Computed values

WSSe/MoSe2 heterobilayer with AbA BcB stacking (top layer Se-W-S from the bottom up), atomic planes listed from the bottom, A/B/C for anions, layers strained to share one in-plane unit cell by optB86b-vdW (remark: not checked against measurements; sensitive to the choice of valence shells) -> van der Waals gap (distance between facing atomic planes) 3.217 Å
isolated system of one neutral molybdenum atom and one neutral thallium atom, lowest electronic state found, unrestricted calculation by scalar-relativistic r²SCAN -> expectation value of the total spin-squared operator S² at r = 1.5 Å 4.00, expectation value of the total spin-squared operator S² at r = 1.6 Å 3.96, expectation value of the total spin-squared operator S² at r = 1.8 Å 3.96, expectation value of the total spin-squared operator S² at r = 2 Å 8.93, expectation value of the total spin-squared operator S² at r = 2.2 Å 9.03, expectation value of the total spin-squared operator S² at r = 2.4 Å 9.16
Hf0.5Zr0.5O2:La (6.25 cat%) in the monoclinic P21/c phase with compensating V_O on 1.56% of sites, in-plane cell vectors of the polar phase's (001) plane scaled by +1% biaxial strain, own orientation of lowest energy, one special quasi-random Hf15Zr15La2O63 cell by r²SCAN+rVV10 (remark: not checked against measurements) -> mean static dielectric constant at fixed strain 19.9, out-of-plane static dielectric constant (constant strain, long axis parallel to the film normal, twofold axis perpendicular to it) 16.8, average high-frequency dielectric constant ε_∞ 4.74, smallest principal component of the clamped static dielectric tensor 16.4, intermediate principal clamped static permittivity ε^S 21.5, largest principal low-frequency dielectric constant, clamped (fixed strain) 21.9
monoclinic ZrO2 [P21/c], interstitial W by G0W0@r²SCAN + r²SCAN relaxation energies (remark: a lower state may be missing; spin-orbit coupling matters here, and is left out; less sure for a partly filled d or f shell; the host's gap may be too narrow; not converged with the cell's size; not checked against measurements) -> charge-state transition level (2+/3+) referenced to the VBM 3.15 eV, charge-state transition level (+/2+) referenced to the VBM 3.74 eV, charge-state transition level (0/+) referenced to the VBM 4.14 eV
clean (111) facet of Cu2O, ordered monolayer of the alcohol C18H38O (R-OH → RO* + H*, R = octadecyl, H* on a surface anion), coverage 3.23 molecules nm⁻², 1 per surface cell by optB88-vdW on rev-vdW-DF2 geometries (remark: not checked against measurements; a non-stoichiometric surface may be more stable; protons moved, so the layer isn't quite the equation's product; includes a rearrangement of the surface) -> energy of reaction per attached molecule starting from the unfunctionalised substrate and the gas (negative if downhill) -3.18 eV
V_O with 2 added H near the a-HfO2/a-In2O3 interface, z = 0.0 Å into amorphous HfO2, with z = 0 at interface 1 by hybrid DFT (HSE06) (remark: one site in one model; a lower structure may be missing; not checked against measurements) -> passivation energy gain relative to 2 free H atoms (positive = bound), for charge +2 both with and without the added atoms 5.38 eV
reaction RhO(Cp)* → Rh(Cp)* + O* on Rh(211) by harmonic transition-state theory on RPBE//rev-vdW-DF2 (remark: the barrier may be far too high, as the path may not begin at the reactant's lowest pose) -> base-10 logarithm of the per-site reverse rate constant in s⁻¹ at 300 °C and unit coverages 6.6
clean alpha-phase Al2O3(0001) substrate after TiI4 adsorption, molecularly adsorbed at 0.73 per nm² by ωB97M-V//r²SCAN+rVV10 (remark: not checked against measurements; partly dissociated, with a bond stretched by over 18%; at best metastable, as a reacted form is lower in r2SCAN+rVV10) -> E_slab+ads − E_slab − E_ads,free -3.31 eV